Na3Cu3O4 [C2/m] | r²SCAN+U | site magnetic moment (max.) 0.63 μ_B | μ0M 0.00 T | energy gain of the FM state over the most stable alternative spin configuration -3 meV per magnetic atom
Mn4Co4BeAl5 [Cmmm] | r²SCAN (remark: the magnetic order is undecided) | site magnetic moment (max.) 3.64 μ_B | μ0M 0.12 T | Fermi-level spin polarization magnitude 9 % | energy gain of the FM state over the most stable alternative spin configuration -38.7 meV per magnetic atom